Computed values

tetragonal Fe2I5Ra4S4 (space group I4/m)
functional: r²SCAN+rVV10
occupation n_3d per Fe atom: 6.4
centroid of the occupied Fe 3d PDOS (E_VBM = 0): -3.21 eV
occupation n_3p per S atom: 5.1
centroid of the occupied S 3p PDOS (E_VBM = 0): -2.61 eV
occupation n_5p per I atom: 5.7
centroid of the occupied I 5p PDOS (E_VBM = 0): -2.00 eV

Zn7V3O12(SO4)(OH)3 (space group P63mc)
functional: r2SCAN
occupation n_3d per Zn atom: 9.9
centroid of the occupied Zn 3d PDOS (E_VBM = 0): -4.24 eV
occupation n_3d per V atom: 2.9
centroid of the occupied V 3d PDOS (E_VBM = 0): -3.34 eV
occupation n_1s per H atom: 0.3
centroid of the occupied H 1s PDOS (E_VBM = 0): -5.65 eV

rhombohedral C3Sn2Zr5 (space group R-3m)
functional: r2SCAN
occupation n_4d per Zr atom: 2.9
occupation n_5s per Sn atom: 1.4
centroid of the occupied Sn 5s PDOS (E_F = 0): -7.67 eV
occupation n_5p per Sn atom: 2.8
centroid of the occupied Sn 5p PDOS (E_F = 0): -3.00 eV
occupation n_2p per C atom: 3.3

Ac2BiScS6 (space group P21/c)
functional: r²SCAN+rVV10
occupation n_6s per Bi atom: 1.9
centroid of the occupied Bi 6s PDOS (E_VBM = 0): -9.57 eV
occupation n_6p per Bi atom: 2.1
occupation n_3d per Sc atom: 1.6
occupation n_6d per Ac atom: 1.7
occupation n_5f per Ac atom: 0.5